Within PBEsol, FeCo5(001) (space group No. 10) (12.0 Å slab) is found to have a magnetic moment per atom of 1.79 μ_B/atom.